[optB88-vdW//rev-vdW-DF2] surface reaction H2(ads) → 2 H(ads) on Ru(10-15) with 2.4 preadsorbed EtCp ligands per nm², 1.69 nm² cell (remark: the same calculation in rev-vdW-DF2 missed its lab check on clean surfaces' barriers; the clean surface's cell may differ in width): ΔΔE_TS (covered − clean, each vs. gas phase) = 0.29 eV
[RPBE//rev-vdW-DF2] MoF6* → MoF5* + F* on Mo(110) precovered with 5.3 H/nm², 1.12 nm² cell (remark: DFT didn't follow the whole path; the saddle is mainly another motion than the bond's breaking; the clean surface's value is doubtful; further bonds break past the saddle; it binds differently on the clean surface): ΔΔE_TS (covered − clean, each vs. gas phase) = 0.37 eV
[r²SCAN+rVV10//rev-vdW-DF2] reaction CH3OH* → CH3* + OH* on Rh(111) precovered with 1.9 acac per nm², 1.57 nm² cell, acac: acetylacetonate (remark: the same calculation in rev-vdW-DF2 missed its lab check on clean surfaces' barriers; the slab's lower magnetic state isn't used; the clean surface's cell may differ in width): ΔΔE_TS (covered − clean, each vs. gas phase) = -0.31 eV